Computed values

Crystal, System, Method, Remark, Result
non-crystalline GeS2, "reaction Ge-S + HBr → Ge-Br + H-S of one molecule with one Ge-S bond, in the reactant complex for cleavage of one typical Ge–S bond (length 2.27 Å, Ge–S–Ge angle 82°, Ge center bound to 4 S, departing S to 2 Ge)", r2SCAN+rVV10, a learned potential made the glass, Bader charge on Ge at the site of attack 1.38 e; net atomic charge of the leaving S from Bader analysis -0.72 e; atoms-in-molecules (AIM) net charge of the molecule's bromine -0.28 e; transferred-H Bader charge 0.21 e
non-crystalline GeSe2, "reaction Ge-Se + H2 → Ge-H + H-Se of one molecule with one Ge-Se bond, transition structure for scission of a representative 2.37 Å bond in a 98° Ge–Se–Ge bridge, target Ge bound to 4 Se, departing Se to 2 Ge", r2SCAN+rVV10, a learned potential made the glass; other bonds change too, Bader charge on Ge at the site of attack 1.00 e; net atomic charge of the leaving Se from Bader analysis -0.53 e; Bader charge on the attacking H atom of the molecule -0.18 e; transferred-H Bader charge 0.12 e
non-crystalline GeSe, "reaction Ge-Se + HF → Ge-F + H-Se of one molecule with one Ge-Se bond, at one 2.4 Å bond picked as typical, with the attacked Ge bonded to 2 Se and 2 Ge, and the leaving Se to 2 Ge at an angle of 96° to the bond, with the molecule beside it, before it reacts", r2SCAN+rVV10, a learned potential made the glass, Bader charge on Ge at the site of attack 0.44 e; net atomic charge of the leaving Se from Bader analysis -0.50 e; atoms-in-molecules (AIM) net charge of the molecule's fluorine -0.80 e; transferred-H Bader charge 0.68 e